Simulation summary

According to r2SCAN, IrAu8 (I4/mmm) has an electronic density of states near the Fermi level (within about 0.4 eV) of 0.523 states/eV per atom.
At the r2SCAN level, AuBa$_{8}$N$_{2}$ (C2/m) shows an electronic density of states near the Fermi level (within about 0.4 eV) of 0.850 states/eV per atom.
At the rev-vdW-DF2 level, a neutral Ga monovacancy (V$_{\mathrm{Ga}}$) (14-fold site) in Ga$_{3}$Lu$_{5}$O (Fmmm) (36-atom cell) shows an electronic density of states near the Fermi level (within about 0.4 eV) of 0.668 states/eV per atom.
According to PBEsol, Pt substituting for Co in Fe7Co (Fmmm) (1 in 4) (remark: doubtful) has an electronic density of states near the Fermi level (within about 0.4 eV) of 1.431 states/eV per atom, a spin polarization near E$_{F}$ of 4.03 %, a net magnetic moment of the simulation cell (spin only) of 6.183 Bohr magnetons and a maximum local spin moment of 1.369 Bohr magnetons.
At the PBEsol level, a Mo dopant on a Ru site (Mo$_{\mathrm{Ru}}$) in Al$_{2}$CuIrRu$_{2}$ (P4/mmm) (1 in 8) shows an electronic density of states near the Fermi level (within about 0.4 eV) of 0.787 states/eV per atom.
According to r2SCAN, a neutral La monovacancy (V$_{\mathrm{La}}$) in Ga$_{3}$InAg$_{4}$La$_{2}$ (P$\bar{4}$m2) (30-atom cell) has an electronic density of states near the Fermi level (within about 0.4 eV) of 0.530 states/eV per atom.
At the LDA level, PdCo$_{4}$Se$_{8}$ (I$\bar{4}$m2) shows an electronic density of states near the Fermi level (within about 0.4 eV) of 0.600 states/eV per atom.
At the LDA level, Al$_{6}$GaAg$_{2}$ (C2/m) shows an electronic density of states near the Fermi level (within about 0.4 eV) of 0.405 states/eV per atom.